DFT results

hexagonal Co (P6_3/mmc), (10-12) surface, unreconstructed stepped surface, (10-11) terraces with closely spaced top two planes, PBEsol minimum-energy edge termination with 7-fold coordinated Co as its least coordinated atom
functional: LDA on rescaled PBEsol geometries
remark: not checked against measurements
WF: 4.90 eV
measured: Co (phase not stated): work function = 5 eV (clean surface in vacuum)